According to PBE, tetragonal HfZrGeSiO₈ [I4̄, no. 82] (+2.25% uniaxial deformation along [100]) has a lattice constant c of 10.55 Å, a density of 6.629 g/cm³, a mean distance to the nearest neighbour of 1.805 Å, a shortest distance from Zr to its first shell of neighbours of 2.197 Å, a longest distance from Zr to its first shell of neighbours of 2.259 Å and a mean transverse strain of -0.711 %. At the PBE level, cubic Ti₆IrAg [Pm3̄, no. 200] (remark: doubtful: it includes the strain energy of another functional's geometry) shows an energy of formation of -0.25 eV per atom. According to PBEsol, trigonal Y₂Al₅BN₈ [P3m1, no. 156] has a calculated band gap of 1.59 eV. According to PBE, monoclinic CsK₃Hg₄Sb₄ [P2/m, no. 10] has a lattice constant a of 8.512 Å, a lattice constant b of 4.913 Å, a lattice constant c of 10.91 Å, a density of 5.605 g/cm³, a mean distance to the nearest neighbour of 3.177 Å and a β of the conventional cell of 90.22 °. At the HSE06@PBE level, rhombohedral AlBPSb [R3m, no. 160] (cell parameters taken from GaBPSb) shows a calculated band gap of 1.36 eV. At the PBEsol level, trigonal TaMo₂ [P3̄m1, no. 164] shows an elastic constant C13 of 201.4 GPa, an elastic constant C33 of 357.8 GPa, an elastic constant C44 of 124.4 GPa, a Poisson's ratio (Hill average) of 0.317, a longitudinal speed of sound in a polycrystal of 5.573 km/s and a transverse speed of sound in a polycrystal of 2.884 km/s. According to PBEsol, tetragonal InGaN₂ [P4̄m2, no. 115] (biaxially strained by +1% in the (001) plane, cell otherwise fixed) has a mean distance to the nearest neighbour of 2.028 Å, a shortest distance from N to its first shell of neighbours of 1.987 Å and a longest distance from N to its first shell of neighbours of 2.151 Å. According to PBEsol, MgCd2ZnSe4 [R3m] has a hole mass (harmonic mean over directions) of 0.230 m_e, a shear modulus (Hill average) of 17.17 GPa, a Young's modulus (Hill average) of 46.48 GPa, an elastic constant C11 of 79.73 GPa and an elastic constant C12 of 40.25 GPa.